Computed values

Within PBEsol, Ti substituting for Sc (12-fold site) in Sc6ZnTe2 in P-62m (1 in 18) is found to have a D(E) averaged from about 0.4 eV below to about 0.4 eV above E<sub>F</sub> of 1.121 states/eV per atom.
BaSrNiF<sub>6</sub> in P3m1 was studied in r2SCAN, where its Debye temperature (elastic) equals 360.9 K.
Within BEEF-vdW, La6Ir2CoAu in R3 is found to have a D(E) averaged from about 0.4 eV below to about 0.4 eV above E<sub>F</sub> of 0.839 states/eV per atom.
Within PBEsol, AmSb (americium monoantimonide) in R-3m is found to have a largest on-site spin moment of 6.214 μ_B.